According to HSE06, Cd on the Zr site (CdZr) in m-zirconia (charge -1, spin 1/2, about C1 symmetry, nucleus: Zr with 7 O at 1.99 to 2.32 Å, 4.71 Å from the atom with the most spin) (remark: this charge is never the stable one; the isotropic part lacks core polarization) has an axial hyperfine parameter b of ⁹¹Zr (defined by A∥ = a + 2b) of -1.10 MHz.